## NiNbGe2 in P4/nmm, (100) surface, 11.0 Å film
HSE12s results
remark: doubtful
work function Φ: 4.51 eV

## Ge2C in I4_1/amd, (1 1 0) slab, 7.4 Å slab
GGA-PBEsol results
work function Φ: 5.07 eV

## HfTiSSe3, Ga(Ti) defect in a sheet, 1 out of 6
optPBE-vdW results
work function Φ: 6.05 eV

## nickel silver silicide (Ni2AgSi), slab cut parallel to the (110) plane, ~8 Å thick, indexed on the ordered crystal's axes, outermost Ag replaced by Cu
SOGGA results
work function Φ: 4.61 eV

## Hf2AlN MAX phase, (10-10) slab, 13.7 Å slab
r²SCAN results
work function Φ: 3.91 eV

## Fe-Rh-Al compound FeRh2Al3 in P4/mmm, (1 1 0) slab, 6.2 Å slab
HISS results
work function Φ: 4.77 eV

## Sc-Pd-Cu-Sn compound ScPdCuSn in F-43m, (1 1 0) slab, 9.1 Å slab
GGA-PBEsol results
work function Φ: 4.16 eV

## Nb4N5 in I4/m, (110) surface, 19.3 Å film
HSE results
work function Φ: 3.41 eV

## LaYZn2In2 in P-3m1, (11-20) surface, 9.3 Å film
HSE results
work function Φ: 3.63 eV

## La-Au-Zn compound LaAu2Zn2 in I4/mmm, (1 0 0) slab, 6.1 Å slab
r²SCAN+SOC results
work function Φ: 3.60 eV

## chromium iron antimonide (CrFe3Sb4) in P-3m1, (10-10) slab, 3.4 Å slab
PBEsol+SOC results
work function Φ: 4.66 eV

## Ba2IrNiZn6 in R-3m, (11-20) surface, 13.2 Å film
vdW-DF3-opt1 results
work function Φ: 3.37 eV

## Ba5Sr2 in R-3m, (11-20) surface, 10.2 Å film
BEEF-vdW results
work function Φ: 2.61 eV

## La-Pd-Ga compound LaPd2Ga2 in P4/nmm, (1 0 0) slab, 8.8 Å slab
r²SCAN results
work function Φ: 3.91 eV

## HfNb6Mo2, (001) film, about 9 Å thick (on the ordered crystal's own axes), with V for the outermost Nb
r²SCAN results
work function Φ: 3.76 eV

## α-RhBi2, (0 0 1) slab, 6.2 Å slab
mBEEF results
work function Φ: 4.03 eV

## Rb2NbF2Br4 in C2/m, (1 1 0) slab, 5.9 Å slab
r²SCAN results
remark: doubtful: a missing or small moment may come from starting with too little spin, or none
work function Φ: 4.22 eV

## Ag-Sn-Bi compound AgSnBi in I4mm, (1 0 0) slab, 8.4 Å slab
GGA-PBEsol results
work function Φ: 4.19 eV

## Ca-Pd-In compound CaPdIn2 in Cmcm, (0 0 1) slab, 11.6 Å slab
HSE03 results
work function Φ: 4.05 eV

## Mg-Y-In compound MgY4In3, slab cut parallel to the (100) plane, around 10 Å thick, {110} surface in the parent cubic setting
HSE results
work function Φ: 3.72 eV

## VSn2 in I4/mcm, (101) surface, 8.3 Å film
GGA-PBEsol results
work function Φ: 4.40 eV

## Yb-Au compound YbAu3 in Pmmn, (0 0 1) slab, 10.4 Å slab
MS-PBEl results
remark: doubtful
work function Φ: 3.28 eV

## Pt-Pd-Al compound Pt8PdAl2 in C2/m, (0 0 1) slab, 11.9 Å slab
r²SCAN results
work function Φ: 4.96 eV

## U2PN2 in P-3m1, (11-20) slab, 3.7 Å slab
GGA-PBEsol results
work function Φ: 2.97 eV